First-principles data

When triclinic C4H4TlI3N2 (P-1, no. 2) (under uniaxial strain of -1.5% in the [010] direction) is calculated with HSE06+D3(BJ), the calculated electronic band gap is 2.89 eV.